DFT results

PBE+D3 gives a freestanding sheet of Al3 B1 N4 a CBM depth below vacuum of 2.35 eV.

PBE gives Al5 In1 P6 (010) [Cm] (5.9 Å thick) a CBM depth below vacuum of 5.12 eV.

LDA gives a freestanding sheet of 1T-SnSSe (N = 2 layers) a conduction-band effective mass of 0.32 mₑ.

BLYP predicts that a gallium dopant on a silicon site (Ga_Si) (site 4 of 9) in Si9 Sn5 [Cm] (1 in every 27 substituted) has a density of states N(E) averaged over approximately E_F ± 0.4 eV of 0.087 states/eV per atom.

r2SCAN predicts that Ga6 N1 P5 [P31m] has an empirical Vickers hardness estimate of 9.432 GPa, a v_L (polycrystal) of 6.427 km/s, a polycrystalline transverse sound velocity of 3.769 km/s and a Θ_D (elastic) of 470.5 K.

PBE predicts that a neutral Zn vacancy in zinc-blende ZnSe [F-43m] (32-atom cell, Se-rich) has a defect formation energy of 1.84 eV.

HSE06@PBE predicts that Ge2 Se1 Sn1 Te2 (11-20) [P3m1] (4.2 Å thick) has a computed smallest direct gap of 1.556 eV.

MACE-MPA-0 (machine-learned potential) predicts that α-SnO [P4/nmm] (remark: doubtful: it includes the strain energy of another functional's geometry) has an E_f of -1.41 eV/atom. In the lab, it shows a formation enthalpy of -70.7 kcal/mol, or -1.53 eV/atom.

PBE+D3(BJ) predicts that a sheet of Sb2Te3 [R-3m] (3 layers) has a mean nearest-neighbor separation of 3.031 angstrom, a geometric thickness (center to center of the outermost atoms) of 27.27 angstrom and a mean interlayer d-spacing of 9.956 angstrom.

PBEsol predicts that Ge2 Mo1 Si4 W2 (010) [C2/m] (9.1 Å thick) has an electron work function of 4.44 eV.

PBE+D3(BJ) predicts that ordered Sb2Se1.5Te1.5 [Pmn2_1] (remark: without LO-TO splitting) has a maximum zone-center phonon frequency (no LO-TO splitting) of 197 cm⁻¹.

PBEsol gives a neutral Br vacancy in LiBr [I4/mmm] (under +2% of biaxial strain in the (001) plane, 32-atom cell, Br-rich) a defect formation energy of 4.24 eV.